triclinic Ba₂In₆Se₁₁ [#1] was studied in r2SCAN+rVV10, where its density ρ equals 5.26 g cm⁻³, its E_compound − E_competing phases equals 57 meV atom⁻¹ and its E_coh per atom equals 3.68 eV/atom.

orthorhombic ZrV₂N₂ [#18] (spin polarisation off) was studied in DFT (PBE), where its density ρ equals 6.50 g cm⁻³, its E_coh per atom equals 6.69 eV/atom and its density of states at the Fermi level equals 0.64 per eV per atom.

monoclinic LiBeBO₃ [#4] was studied in DFT (r2SCAN), where its density ρ equals 2.91 g cm⁻³ and its E_coh per atom equals 6.05 eV/atom.

Ga3IrSe3 [R3m] was studied in r2SCAN+rVV10, where its density ρ equals 7.38 g cm⁻³, its E_compound − E_competing phases equals 101 meV atom⁻¹ and its E_coh per atom equals 4.06 eV/atom.

scheelite-type PbWO4 [I41/a] was studied in DFT (r2SCAN), where its density ρ equals 8.36 g cm⁻³ and its E_coh per atom equals 5.78 eV/atom. Experimentally, it has a density of 8.3 g/cm³ (scheelite, single crystal).

Within DFT (r2SCAN), rhombohedral Mg₄Au₂P₃ [#166] is found to have a density ρ of 5.22 g cm⁻³, an E_compound − E_competing phases of 296 meV atom⁻¹, an E_coh per atom of 3.00 eV/atom and a density of states at the Fermi level of 0.23 per eV per atom.

tetragonal Ac₄NiMn₃O₁₂ [#83] was studied in r2SCAN+U, where its density ρ equals 8.89 g cm⁻³, its E_compound − E_competing phases equals -1 meV atom⁻¹ and its density of states at the Fermi level equals 0.06 per eV per atom.

Within DFT (r2SCAN), SrCa5Sn3 [P3m1] is found to have a density ρ of 3.22 g cm⁻³, an E_compound − E_competing phases of 37 meV atom⁻¹ and an E_coh per atom of 3.19 eV/atom.

Within r2SCAN+rVV10, trigonal (H₃O)₂MnF₆ [#150] is found to have a density ρ of 2.71 g cm⁻³, an E_compound − E_competing phases of -10 meV atom⁻¹ and an E_coh per atom of 3.71 eV/atom.

cubic Rb₂ReBr₆ [#225] was studied in r2SCAN+rVV10, where its density ρ equals 4.93 g cm⁻³, its E_compound − E_competing phases equals -122 meV atom⁻¹ and its E_coh per atom equals 3.28 eV/atom.

rhombohedral La₇As₈ [#148] was studied in DFT (r2SCAN), where its density ρ equals 5.80 g cm⁻³, its E_compound − E_competing phases equals 177 meV atom⁻¹, its E_coh per atom equals 4.91 eV/atom and its density of states at the Fermi level equals 0.48 per eV per atom.

V6O13 [C2/m] was studied in DFT (r2SCAN), where its density ρ equals 3.78 g cm⁻³, its E_compound − E_competing phases equals 39 meV atom⁻¹, its E_coh per atom equals 5.97 eV/atom and its density of states at the Fermi level equals 0.32 per eV per atom. In experiments on it, the density is 3.91 g/cm³.